Relaxed structures from a DFT study of a neutral Be atom on In's site in clean InN(10-10)

They can include metastable forms and reference structures, such as a clean host or a free molecule. Learned potentials proposed many of the starting structures, and made any amorphous part.

A slab (BeH16In79N80, net moment 1 μB), relaxed in r2SCAN+rVV10 with the first 48 atoms held:
176
Lattice="14.1508 0 0 0 11.4112 0 0 0 27.5" pbc="T T F"
H 0 5.147 6
H 3.538 5.147 6
H 7.075 5.147 6
H 10.613 5.147 6
H 0 10.852 6
H 3.538 10.852 6
H 7.075 10.852 6
H 10.613 10.852 6
H 0 2.487 6.701
H 3.538 2.487 6.701
H 7.075 2.487 6.701
H 10.613 2.487 6.701
H 0 8.193 6.701
H 3.538 8.193 6.701
H 7.075 8.193 6.701
H 10.613 8.193 6.701
In 0 0 7.658
In 3.538 0 7.658
In 7.075 0 7.658
In 10.613 0 7.658
N 0 2.165 7.658
N 3.538 2.165 7.658
N 7.075 2.165 7.658
N 10.613 2.165 7.658
In 0 5.706 7.658
In 3.538 5.706 7.658
In 7.075 5.706 7.658
In 10.613 5.706 7.658
N 0 7.87 7.658
N 3.538 7.87 7.658
N 7.075 7.87 7.658
N 10.613 7.87 7.658
In 1.769 2.853 8.68
In 5.307 2.853 8.68
In 8.844 2.853 8.68
In 12.382 2.853 8.68
N 1.769 5.018 8.68
N 5.307 5.018 8.68
N 8.844 5.018 8.68
N 12.382 5.018 8.68
In 1.769 8.558 8.68
In 5.307 8.558 8.68
In 8.844 8.558 8.68
In 12.382 8.558 8.68
N 1.769 10.723 8.68
N 5.307 10.723 8.68
N 8.844 10.723 8.68
N 12.382 10.723 8.68
N 1.762 2.14 10.701
N 5.307 2.14 10.702
N 8.851 2.14 10.701
N 12.382 2.141 10.705
In 1.763 5.672 10.719
In 5.307 5.672 10.719
In 8.85 5.672 10.719
In 12.382 5.671 10.721
N 1.765 7.847 10.703
N 5.307 7.847 10.703
N 8.848 7.847 10.703
N 12.382 7.846 10.704
In 1.765 11.377 10.721
In 5.307 11.377 10.72
In 8.848 11.377 10.721
In 12.382 11.378 10.723
In 3.532 2.831 11.73
In 7.081 2.831 11.73
In 10.615 2.829 11.747
In 14.149 2.829 11.747
N 3.535 4.993 11.745
N 7.079 4.993 11.745
In 3.535 8.537 11.734
In 7.078 8.537 11.734
In 10.615 8.537 11.742
In 14.149 8.537 11.742
N 10.616 4.993 11.758
N 14.148 4.993 11.758
N -0.001 10.701 11.761
N 3.536 10.699 11.751
N 7.077 10.699 11.751
N 10.614 10.701 11.761
N 3.528 2.138 13.767
N 7.085 2.138 13.767
N 10.615 2.14 13.792
N 14.149 2.14 13.792
In 3.529 5.678 13.782
In 7.084 5.678 13.782
In 10.619 5.676 13.799
In 14.145 5.676 13.799
N 3.532 7.844 13.775
N 7.081 7.844 13.775
N 10.616 7.844 13.785
N 14.148 7.844 13.785
In -0.001 11.384 13.804
In 3.534 11.384 13.791
In 7.079 11.384 13.791
In 10.614 11.384 13.804
In 1.772 2.827 14.808
In 5.307 2.833 14.761
In 8.841 2.827 14.808
In 12.382 2.832 14.817
N 1.767 4.991 14.811
N 5.307 4.995 14.782
N 8.846 4.991 14.811
N 12.382 4.995 14.833
In 1.768 8.543 14.797
In 5.307 8.539 14.78
In 8.846 8.543 14.797
In 12.382 8.539 14.808
N 1.771 10.704 14.825
N 5.307 10.696 14.8
N 8.842 10.704 14.825
N 12.382 10.701 14.827
N 5.307 2.122 16.786
In 5.307 5.679 16.825
N 1.77 7.844 16.846
N 5.307 7.846 16.83
N 8.843 7.844 16.846
N 1.784 2.135 16.863
N 8.83 2.135 16.863
N 12.382 2.142 16.874
In 1.758 5.674 16.859
In 8.855 5.674 16.859
In 12.382 5.667 16.895
N 12.382 7.838 16.857
In 1.777 11.374 16.887
In 5.307 11.368 16.856
In 8.836 11.374 16.887
In 12.382 11.378 16.884
In 3.579 2.832 17.822
In 7.034 2.832 17.822
In 0.015 2.852 17.845
In 10.598 2.852 17.845
N 3.545 4.995 17.831
N 7.068 4.995 17.83
In 0.002 8.55 17.836
In 10.611 8.55 17.835
In 3.543 8.557 17.819
In 7.071 8.557 17.819
N 0.008 5.008 17.901
N 10.605 5.008 17.901
N 0.002 10.705 17.889
N 3.551 10.711 17.9
N 7.063 10.711 17.9
N 10.611 10.705 17.889
N 0.057 2.139 19.94
N 10.556 2.139 19.94
N 3.801 2.199 19.925
N 6.812 2.199 19.925
In 3.51 5.623 19.93
In 7.103 5.623 19.93
N 0.02 7.822 19.933
N 3.55 7.775 19.907
N 7.063 7.775 19.907
N 10.594 7.822 19.933
In 3.604 0.043 20.016
In 7.009 0.043 20.016
In 0.02 5.654 20.034
In 10.593 5.654 20.034
In 0.011 11.391 20.004
In 10.602 11.391 20.004
Be 5.307 2.898 20.271
N 5.307 4.586 20.444
In 1.923 2.95 20.641
In 8.69 2.95 20.641
In 1.801 8.737 20.65
In 5.307 8.705 20.638
In 8.812 8.737 20.65
In 12.382 2.982 20.673
In 12.382 8.707 20.665
N 1.799 4.976 20.939
N 8.814 4.976 20.939
N 12.382 5.008 20.931
N 12.382 10.734 20.92
N 1.81 10.763 20.895
N 8.803 10.763 20.895
N 5.307 10.691 20.98

A slab (BeH16In79N80, net moment 1 μB), relaxed in r2SCAN+rVV10 with the first 48 atoms held:
176
Lattice="14.1508 0 0 0 11.4112 0 0 0 27.5" pbc="T T F"
H 0 5.147 6
H 3.538 5.147 6
H 7.075 5.147 6
H 10.613 5.147 6
H 0 10.852 6
H 3.538 10.852 6
H 7.075 10.852 6
H 10.613 10.852 6
H 0 2.487 6.701
H 3.538 2.487 6.701
H 7.075 2.487 6.701
H 10.613 2.487 6.701
H 0 8.193 6.701
H 3.538 8.193 6.701
H 7.075 8.193 6.701
H 10.613 8.193 6.701
In 0 0 7.658
In 3.538 0 7.658
In 7.075 0 7.658
In 10.613 0 7.658
N 0 2.165 7.658
N 3.538 2.165 7.658
N 7.075 2.165 7.658
N 10.613 2.165 7.658
In 0 5.706 7.658
In 3.538 5.706 7.658
In 7.075 5.706 7.658
In 10.613 5.706 7.658
N 0 7.87 7.658
N 3.538 7.87 7.658
N 7.075 7.87 7.658
N 10.613 7.87 7.658
In 1.769 2.853 8.68
In 5.307 2.853 8.68
In 8.844 2.853 8.68
In 12.382 2.853 8.68
N 1.769 5.018 8.68
N 5.307 5.018 8.68
N 8.844 5.018 8.68
N 12.382 5.018 8.68
In 1.769 8.558 8.68
In 5.307 8.558 8.68
In 8.844 8.558 8.68
In 12.382 8.558 8.68
N 1.769 10.723 8.68
N 5.307 10.723 8.68
N 8.844 10.723 8.68
N 12.382 10.723 8.68
N 1.767 2.139 10.701
N 5.307 2.139 10.701
N 8.845 2.139 10.7
N 12.383 2.138 10.701
In 1.767 5.671 10.72
In 5.306 5.672 10.72
In 8.844 5.672 10.72
In 12.383 5.672 10.72
N 1.767 7.846 10.702
N 5.307 7.846 10.702
N 8.844 7.846 10.703
N 12.383 7.846 10.702
In 1.768 11.376 10.723
In 5.305 11.377 10.722
In 8.843 11.376 10.721
In 12.387 11.376 10.724
In -0.001 2.828 11.737
In 3.536 2.83 11.734
In 7.076 2.83 11.733
In 10.614 2.831 11.733
In 0 8.537 11.739
In 3.537 8.537 11.735
In 7.075 8.537 11.737
In 10.615 8.536 11.736
N -0.001 4.992 11.756
N 3.537 4.993 11.751
N 7.076 4.994 11.754
N 10.614 4.994 11.753
N 0.004 10.701 11.769
N 3.537 10.7 11.759
N 7.074 10.7 11.76
N 10.614 10.698 11.751
N 3.536 2.137 13.773
N 7.078 2.137 13.773
N 10.613 2.138 13.772
N 14.148 2.134 13.776
In 0 5.676 13.798
In 3.534 5.676 13.792
In 7.075 5.678 13.795
In 10.616 5.676 13.794
N -0.001 7.844 13.78
N 3.535 7.842 13.774
N 7.075 7.845 13.78
N 10.617 7.843 13.778
In 0.011 11.38 13.817
In 3.535 11.383 13.801
In 7.068 11.383 13.803
In 10.616 11.384 13.79
In 1.766 2.828 14.79
In 5.307 2.835 14.781
In 8.847 2.833 14.786
In 12.38 2.832 14.791
N 1.768 4.991 14.814
N 5.305 4.997 14.812
N 8.845 4.995 14.813
N 12.381 4.994 14.819
In 1.768 8.54 14.793
In 5.302 8.537 14.789
In 8.848 8.539 14.788
In 12.383 8.538 14.799
N 5.3 10.698 14.83
N 8.846 10.7 14.812
N 12.378 10.699 14.818
N 1.783 10.702 14.855
N 1.752 2.123 16.828
N 5.321 2.134 16.819
N 8.847 2.139 16.836
N 12.375 2.137 16.837
N 1.776 7.835 16.835
N 5.286 7.84 16.841
N 8.857 7.838 16.839
N 12.379 7.837 16.848
In 1.778 5.661 16.874
In 5.284 5.663 16.872
In 8.852 5.668 16.869
In 12.382 5.668 16.879
In 1.791 11.369 16.932
In 5.276 11.379 16.892
In 8.853 11.382 16.861
In 12.382 11.378 16.874
In 3.533 2.792 17.809
In 10.613 2.842 17.83
In 7.076 2.872 17.795
In 14.144 2.866 17.811
In 0.005 8.53 17.826
In 7.076 8.528 17.788
In 3.522 8.6 17.806
In 10.618 8.569 17.823
N 7.074 10.681 17.844
N 0.003 5.021 17.892
N 3.533 4.955 17.878
N 7.072 5.025 17.876
N 10.612 4.998 17.891
N 10.608 10.722 17.903
N 14.141 10.68 17.862
N 3.564 10.758 18.031
Be 3.451 0.017 19.763
N 3.538 1.83 19.804
In 7.072 -0.001 19.899
N 7.087 2.131 19.879
N 10.606 2.129 19.932
N 14.109 2.119 19.875
N 0.074 7.834 19.941
N 3.497 7.765 19.877
N 7.036 7.837 19.919
N 10.616 7.846 19.915
In 3.507 5.613 20.006
In 7.031 5.649 20.01
In 0.057 5.654 20.036
In 10.614 5.687 20.003
In 0.051 11.391 19.964
In 10.62 11.382 20.031
N 5.025 10.816 20.377
In 5.228 8.72 20.517
In 1.831 2.806 20.598
In 5.215 2.876 20.563
In 1.832 8.884 20.581
N 2.025 10.91 20.574
In 8.832 3.029 20.665
In 12.387 3.031 20.669
In 8.832 8.707 20.654
In 12.422 8.692 20.66
N 1.783 4.835 20.905
N 5.279 4.897 20.885
N 8.83 5.054 20.929
N 12.392 5.056 20.934
N 8.787 10.736 20.921
N 12.426 10.721 20.913

A slab (BeH16In79N80, net moment 1 μB), relaxed in r2SCAN+rVV10 with the first 48 atoms held:
176
Lattice="14.1508 0 0 0 11.4112 0 0 0 27.5" pbc="T T F"
H 0 5.147 6
H 3.538 5.147 6
H 7.075 5.147 6
H 10.613 5.147 6
H 0 10.852 6
H 3.538 10.852 6
H 7.075 10.852 6
H 10.613 10.852 6
H 0 2.487 6.701
H 3.538 2.487 6.701
H 7.075 2.487 6.701
H 10.613 2.487 6.701
H 0 8.193 6.701
H 3.538 8.193 6.701
H 7.075 8.193 6.701
H 10.613 8.193 6.701
In 0 0 7.658
In 3.538 0 7.658
In 7.075 0 7.658
In 10.613 0 7.658
N 0 2.165 7.658
N 3.538 2.165 7.658
N 7.075 2.165 7.658
N 10.613 2.165 7.658
In 0 5.706 7.658
In 3.538 5.706 7.658
In 7.075 5.706 7.658
In 10.613 5.706 7.658
N 0 7.87 7.658
N 3.538 7.87 7.658
N 7.075 7.87 7.658
N 10.613 7.87 7.658
In 1.769 2.853 8.68
In 5.307 2.853 8.68
In 8.844 2.853 8.68
In 12.382 2.853 8.68
N 1.769 5.018 8.68
N 5.307 5.018 8.68
N 8.844 5.018 8.68
N 12.382 5.018 8.68
In 1.769 8.558 8.68
In 5.307 8.558 8.68
In 8.844 8.558 8.68
In 12.382 8.558 8.68
N 1.769 10.723 8.68
N 5.307 10.723 8.68
N 8.844 10.723 8.68
N 12.382 10.723 8.68
N 1.77 2.141 10.701
N 5.305 2.141 10.701
N 8.834 2.145 10.71
N 12.393 2.144 10.708
In 1.767 5.671 10.719
In 5.308 5.671 10.719
In 8.842 5.67 10.721
In 12.387 5.67 10.721
N 1.767 7.844 10.701
N 5.307 7.845 10.701
N 8.842 7.846 10.703
N 12.385 7.845 10.702
In 1.769 11.379 10.719
In 5.305 11.379 10.719
In 8.841 11.38 10.72
In 12.386 11.38 10.72
In 3.538 2.831 11.738
In 10.615 2.832 11.728
N 3.537 4.995 11.747
N 10.614 4.994 11.75
In 0.002 8.538 11.738
In 3.537 8.534 11.733
In 7.073 8.539 11.736
In 10.614 8.538 11.73
N 3.537 10.694 11.747
N 10.614 10.7 11.745
In 0.013 2.829 11.756
In 7.061 2.828 11.756
N 0.002 4.992 11.761
N 7.075 4.992 11.755
N 0.002 10.702 11.757
N 7.072 10.703 11.756
N 0.035 2.143 13.807
N 3.536 2.121 13.761
N 7.037 2.144 13.81
N 10.618 2.141 13.77
In 0.011 5.676 13.802
In 3.536 5.683 13.784
In 7.064 5.676 13.794
In 10.618 5.679 13.787
N 0.005 7.844 13.779
N 7.068 7.845 13.777
N 10.614 7.844 13.772
N 3.535 7.851 13.776
In 0.011 11.386 13.799
In 3.535 11.371 13.788
In 7.061 11.387 13.799
In 10.616 11.385 13.784
In 1.82 2.822 14.85
In 8.839 2.834 14.766
In 12.393 2.835 14.78
N 1.781 4.985 14.809
N 5.299 4.983 14.798
N 8.843 4.996 14.801
N 12.384 4.997 14.813
In 1.769 8.537 14.805
In 5.302 8.539 14.801
In 8.843 8.541 14.777
In 12.384 8.539 14.784
N 1.771 10.704 14.832
N 5.3 10.706 14.832
N 8.844 10.701 14.796
N 12.382 10.7 14.804
In 5.248 2.82 14.854
N 8.831 2.14 16.816
N 12.411 2.14 16.828
In 8.848 5.677 16.846
N 1.773 7.761 16.832
N 5.294 7.766 16.829
N 8.836 7.849 16.832
N 12.388 7.845 16.837
In 8.839 11.378 16.846
In 1.811 0.067 16.868
In 5.251 0.063 16.87
N 1.997 2.244 16.935
In 1.81 5.576 16.883
In 5.246 5.582 16.866
In 12.396 5.671 16.868
In 12.396 11.378 16.857
N 5.071 2.24 16.952
Be 3.515 2.834 17.743
In 7.012 2.828 17.718
In 0.078 2.833 17.759
In 10.619 2.849 17.785
N 7.069 4.989 17.847
In 3.531 8.536 17.763
In 0.026 8.557 17.789
In 7.045 8.567 17.769
In 10.613 8.564 17.798
N 0.033 10.72 17.846
N 3.53 10.651 17.826
N 7.044 10.725 17.828
N 3.55 4.698 17.866
N 0.004 4.99 17.882
N 10.61 5.006 17.871
N 10.612 10.72 17.864
N 3.472 2.142 19.499
N 7.101 2.121 19.826
In 3.5 0.009 19.873
N 10.607 2.139 19.882
N 14.134 2.117 19.85
In 3.429 5.669 19.856
In 7.143 5.716 19.906
N 0.005 7.834 19.89
N 3.527 7.813 19.867
N 10.606 7.834 19.89
N 7.056 7.859 19.883
In 7.083 11.379 19.944
In 10.618 5.682 19.989
In 14.14 5.678 19.996
In 10.612 11.395 19.98
In 14.144 11.384 19.968
In 5.223 2.872 20.314
In 1.801 3.004 20.45
In 8.835 3.025 20.614
In 12.394 3.014 20.623
N 5.284 4.951 20.627
In 1.773 8.738 20.631
In 8.841 8.728 20.64
In 12.382 8.716 20.641
In 5.273 8.768 20.595
N 1.763 4.999 20.927
N 8.834 5.046 20.938
N 12.374 5.032 20.94
N 8.837 10.747 20.914
N 12.379 10.737 20.913
N 1.779 10.759 20.898
N 5.273 10.792 20.85

A slab (BeH16In79N80, net moment 1 μB), relaxed in r2SCAN+rVV10 with the first 48 atoms held:
176
Lattice="14.1508 0 0 0 11.4112 0 0 0 27.5" pbc="T T F"
H 0 5.147 6
H 3.538 5.147 6
H 7.075 5.147 6
H 10.613 5.147 6
H 0 10.852 6
H 3.538 10.852 6
H 7.075 10.852 6
H 10.613 10.852 6
H 0 2.487 6.701
H 3.538 2.487 6.701
H 7.075 2.487 6.701
H 10.613 2.487 6.701
H 0 8.193 6.701
H 3.538 8.193 6.701
H 7.075 8.193 6.701
H 10.613 8.193 6.701
In 0 0 7.658
In 3.538 0 7.658
In 7.075 0 7.658
In 10.613 0 7.658
N 0 2.165 7.658
N 3.538 2.165 7.658
N 7.075 2.165 7.658
N 10.613 2.165 7.658
In 0 5.706 7.658
In 3.538 5.706 7.658
In 7.075 5.706 7.658
In 10.613 5.706 7.658
N 0 7.87 7.658
N 3.538 7.87 7.658
N 7.075 7.87 7.658
N 10.613 7.87 7.658
In 1.769 2.853 8.68
In 5.307 2.853 8.68
In 8.844 2.853 8.68
In 12.382 2.853 8.68
N 1.769 5.018 8.68
N 5.307 5.018 8.68
N 8.844 5.018 8.68
N 12.382 5.018 8.68
In 1.769 8.558 8.68
In 5.307 8.558 8.68
In 8.844 8.558 8.68
In 12.382 8.558 8.68
N 1.769 10.723 8.68
N 5.307 10.723 8.68
N 8.844 10.723 8.68
N 12.382 10.723 8.68
N 1.775 2.136 10.699
N 5.307 2.137 10.698
N 8.839 2.136 10.699
N 12.382 2.139 10.7
In 1.774 5.673 10.719
In 5.307 5.671 10.718
In 8.839 5.673 10.719
In 12.382 5.671 10.717
N 1.776 7.848 10.703
N 5.307 7.845 10.699
N 8.837 7.848 10.703
N 12.382 7.845 10.7
In 1.789 11.373 10.732
In 5.307 11.374 10.728
In 8.824 11.373 10.732
In 12.382 11.378 10.718
In 0.004 2.828 11.725
In 3.543 2.826 11.739
In 7.07 2.826 11.739
In 10.609 2.828 11.725
N 0.001 4.991 11.743
N 10.612 4.991 11.743
In 0.002 8.539 11.725
In 3.545 8.539 11.741
In 7.068 8.539 11.741
In 10.611 8.539 11.725
N 0.004 10.7 11.746
N 10.609 10.7 11.746
N 3.54 4.992 11.751
N 7.073 4.992 11.751
N 3.554 10.703 11.797
N 7.059 10.703 11.797
N 0.002 2.14 13.768
N 3.535 2.127 13.769
N 7.079 2.127 13.769
N 10.612 2.14 13.768
In 0.001 5.675 13.779
In 3.561 5.673 13.792
In 7.052 5.673 13.792
In 10.612 5.675 13.779
N -0.001 7.84 13.764
N 3.565 7.847 13.783
N 7.048 7.847 13.783
N 10.614 7.84 13.764
In 0.011 11.386 13.785
In 10.602 11.386 13.785
In 3.591 11.374 13.864
In 7.022 11.374 13.864
In 5.307 2.746 14.825
In 1.774 2.838 14.771
In 8.839 2.838 14.771
In 12.382 2.833 14.774
N 5.307 4.924 14.804
N 1.773 5.001 14.794
N 8.84 5.001 14.794
N 12.382 4.995 14.799
In 1.774 8.528 14.763
In 8.839 8.528 14.763
In 12.382 8.545 14.766
In 5.307 8.627 14.81
N 1.773 10.685 14.795
N 8.84 10.685 14.795
N 12.382 10.705 14.794
N 5.307 10.787 15.058
Be 5.307 0 16.806
N 5.307 1.851 16.807
N 1.77 2.131 16.818
N 8.844 2.131 16.818
N 12.382 2.14 16.826
In 1.788 5.671 16.846
In 5.307 5.653 16.83
In 8.825 5.671 16.846
In 12.382 5.679 16.848
N 5.307 7.795 16.807
N 1.796 7.852 16.825
N 8.818 7.852 16.825
N 12.382 7.852 16.819
In 1.846 11.377 16.83
In 8.768 11.377 16.83
In 12.382 11.381 16.844
In 3.601 2.761 17.733
In 7.012 2.761 17.733
In 3.584 8.657 17.708
In 7.029 8.657 17.708
N 3.785 10.813 17.682
N 6.828 10.813 17.683
In 0.009 2.859 17.782
In 10.604 2.859 17.782
N 3.549 4.928 17.823
N 7.064 4.928 17.823
In 0.011 8.566 17.772
In 10.602 8.566 17.772
N 0.037 10.722 17.834
N 10.576 10.722 17.834
N 0.007 5.016 17.856
N 10.606 5.016 17.856
In 3.53 0.004 19.777
In 7.084 0.004 19.778
N 3.506 7.833 19.798
N 7.108 7.833 19.798
N 0 2.138 19.877
N 3.563 2.144 19.879
N 7.05 2.144 19.879
N 10.613 2.138 19.877
In 3.509 5.666 19.894
In 7.104 5.666 19.894
N 10.615 7.84 19.872
N 14.149 7.84 19.871
In 0 11.4 19.944
In 10.613 11.4 19.944
In -0.001 5.684 19.972
In 10.614 5.684 19.972
In 1.779 3.013 20.613
In 8.834 3.013 20.613
In 12.382 3.022 20.635
In 5.307 3.09 20.615
In 5.307 8.517 20.571
In 1.766 8.737 20.588
In 8.848 8.737 20.589
In 12.382 8.725 20.623
N 5.307 10.618 20.668
N 1.819 10.765 20.813
N 8.794 10.765 20.815
N 1.775 5.035 20.901
N 8.838 5.035 20.901
N 12.382 5.043 20.917
N 5.307 5.121 20.868
N 12.382 10.749 20.889

A slab (BeH16In79N80, net moment 0.9 μB), relaxed in r2SCAN+rVV10 with the first 48 atoms held:
176
Lattice="14.1508 0 0 0 11.4112 0 0 0 27.5" pbc="T T F"
H 0 5.147 6
H 3.538 5.147 6
H 7.075 5.147 6
H 10.613 5.147 6
H 0 10.852 6
H 3.538 10.852 6
H 7.075 10.852 6
H 10.613 10.852 6
H 0 2.487 6.701
H 3.538 2.487 6.701
H 7.075 2.487 6.701
H 10.613 2.487 6.701
H 0 8.193 6.701
H 3.538 8.193 6.701
H 7.075 8.193 6.701
H 10.613 8.193 6.701
In 0 0 7.658
In 3.538 0 7.658
In 7.075 0 7.658
In 10.613 0 7.658
N 0 2.165 7.658
N 3.538 2.165 7.658
N 7.075 2.165 7.658
N 10.613 2.165 7.658
In 0 5.706 7.658
In 3.538 5.706 7.658
In 7.075 5.706 7.658
In 10.613 5.706 7.658
N 0 7.87 7.658
N 3.538 7.87 7.658
N 7.075 7.87 7.658
N 10.613 7.87 7.658
In 1.769 2.853 8.68
In 5.307 2.853 8.68
In 8.844 2.853 8.68
In 12.382 2.853 8.68
N 1.769 5.018 8.68
N 5.307 5.018 8.68
N 8.844 5.018 8.68
N 12.382 5.018 8.68
In 1.769 8.558 8.68
In 5.307 8.558 8.68
In 8.844 8.558 8.68
In 12.382 8.558 8.68
N 1.769 10.723 8.68
N 5.307 10.723 8.68
N 8.844 10.723 8.68
N 12.382 10.723 8.68
N 1.765 2.121 10.685
N 5.31 2.121 10.685
N 8.844 2.14 10.697
N 12.383 2.14 10.697
In 1.795 5.667 10.722
In 5.28 5.667 10.722
In 8.839 5.669 10.716
In 12.387 5.669 10.716
N 1.797 7.848 10.702
N 5.278 7.848 10.702
N 8.843 7.84 10.696
N 12.383 7.84 10.696
In 8.833 11.379 10.718
In 12.394 11.379 10.718
In 1.822 11.36 10.763
In 5.254 11.36 10.763
In 0.011 2.83 11.714
In 7.064 2.83 11.713
In 10.613 2.828 11.721
N 3.538 4.909 11.742
N 0.009 4.995 11.735
N 7.066 4.995 11.735
N 10.613 4.99 11.738
In 0.012 8.524 11.714
In 7.063 8.524 11.714
In 10.613 8.539 11.716
N 0.008 10.682 11.721
N 7.067 10.681 11.72
N 10.613 10.7 11.731
In 3.538 2.725 11.769
In 3.538 8.627 11.76
N 3.537 10.788 11.974
N 3.538 1.841 13.74
N 0.006 2.125 13.745
N 7.07 2.125 13.745
N 3.538 7.787 13.735
Be 3.539 11.408 13.745
N 10.614 2.134 13.761
In 0.031 5.673 13.776
In 3.538 5.651 13.756
In 7.045 5.673 13.776
In 10.613 5.681 13.771
N 0.035 7.847 13.763
N 7.041 7.847 13.763
N 10.613 7.849 13.757
In 0.107 11.373 13.753
In 6.97 11.373 13.752
In 10.614 11.38 13.767
N 2.011 10.789 14.623
N 5.066 10.79 14.623
In 1.834 2.736 14.709
In 5.242 2.736 14.708
In 8.828 2.829 14.743
In 12.398 2.83 14.743
In 8.825 8.543 14.741
In 12.402 8.542 14.74
In 1.827 8.628 14.708
In 5.249 8.629 14.709
N 8.799 10.706 14.745
N 12.428 10.706 14.747
N 1.786 4.916 14.768
N 5.29 4.916 14.767
N 8.835 4.995 14.774
N 12.392 4.995 14.774
N 5.298 7.844 16.75
In 1.826 11.37 16.71
In 5.251 11.371 16.709
N 1.78 2.125 16.79
N 5.296 2.125 16.79
N 8.841 2.137 16.795
N 12.386 2.137 16.796
In 1.777 5.669 16.789
In 5.3 5.668 16.788
In 8.84 5.674 16.822
In 12.386 5.674 16.822
N 1.779 7.846 16.751
N 8.841 7.843 16.793
N 12.386 7.843 16.792
In 8.828 11.381 16.796
In 12.4 11.381 16.797
In 0.017 2.851 17.742
In 7.06 2.851 17.743
In 3.539 8.538 17.749
In 0.019 8.556 17.735
In 7.057 8.555 17.735
In 10.614 8.559 17.75
In 3.538 2.857 17.757
In 10.614 2.852 17.754
N 0.012 5.008 17.825
N 3.538 5.013 17.833
N 7.064 5.007 17.826
N 10.614 5.006 17.832
N 0.048 10.713 17.766
N 3.539 10.691 17.819
N 7.03 10.713 17.765
N 10.614 10.715 17.797
N 0.006 2.127 19.839
N 7.071 2.126 19.839
N 10.613 2.129 19.848
N 0.007 7.83 19.833
N 3.539 7.827 19.85
N 7.068 7.831 19.834
N 10.614 7.829 19.846
N 3.538 2.129 19.853
In 0.005 5.676 19.934
In 3.539 5.673 19.944
In 7.069 5.676 19.935
In 10.614 5.675 19.945
In 0.017 11.386 19.882
In 3.537 11.389 19.91
In 7.059 11.385 19.882
In 10.613 11.389 19.91
In 1.768 3.009 20.61
In 5.308 3.005 20.61
In 8.839 3.004 20.599
In 12.387 3.003 20.599
In 1.77 8.707 20.599
In 5.306 8.71 20.601
In 8.84 8.71 20.585
In 12.388 8.712 20.585
N 8.831 10.737 20.821
N 12.395 10.738 20.821
N 1.769 5.03 20.89
N 5.307 5.027 20.891
N 8.84 5.026 20.876
N 12.387 5.025 20.877
N 1.77 10.733 20.851
N 5.305 10.737 20.854
